Calculated properties

ordered In<sub>0.5</sub>Al<sub>0.5</sub>As (R3m), donors: 5, acceptors: 5, bias: 0.3 by HSE06 with spin-orbit coupling => theoretical minimum direct gap minus fundamental gap 0.00 eV, DOS effective mass of electrons in the n region 0.12 m_0